Calculated properties

Crystal & Space group & System & lab value & Theory & Remark & Result \\
\hline
dimagnesium silicate (Mg₂SiO₄) & Fddd & - & Mg2SiO4 (forsterite, Pnma): density 3.222 g/cm³ (298 K, specific gravity) & DFT (r2SCAN) & - & D_calc 3.206 g/cm³; average distance from each atom to its closest neighbor 1.735 Å; lattice constant a 5.827 Å; b-axis length 9.288 Å; c lattice constant 10.77 Å; Mg-site bond length averaged over the 6 nearest neighbours 2.158 Å \\
Nb2ReZn & P4/mmm & - & - & r2SCAN+rVV10 & - & ΔHf -0.13 eV per atom \\
ordered Hf₀.₅Ti₀.₅S₃ & Pm & - & - & r2SCAN+D3(BJ) & - & lattice constant a 5.046 Å; b-axis length 3.500 Å; c lattice constant 8.879 Å; D_calc 4.470 g/cm³; average distance from each atom to its closest neighbor 2.287 Å; β angle of the conventional unit cell 97.30 deg \\
SrAgPt₂Sn & I4̄m2 & on the lattice of SrMgPt2Sn & - & DFT-PBEsol & - & phonon-limited basal-plane resistivity at room temperature 18.71 μΩ·cm; ρph(300 K) along c 20.93 μΩ·cm; electron-phonon coupling strength λ 0.448; electron MFP at room temperature 7.450 nm \\
Na₃TeF & Pm3̄m & +3.6% uniaxial strain along [111] & - & DFT (r2SCAN) & - & computed electronic band gap 2.92 eV \\
CoPt₈ & I4/mmm & at 10 GPa & - & DFT (r2SCAN) & doubtful: two programs disagree under PBEsol & total magnetic moment per atom 0.44 μB per atom \\
NiPtAu₈ & P4/m & - & - & HISS & - & Γ-point frequency of the computational cell's topmost phonon branch 160.0 cm-1; ΔH_mix relative to PtAu₄ (I4/m) and NiAu₄ (I4/m) -1.871 meV per atom \\
TiRhCu & C2/c & +4.5% biaxial strain in the (010) plane, other dimensions held & - & AM05 & - & density of electronic states g(E) within roughly 0.2 eV on either side of the Fermi level 0.571 states/eV per atom \\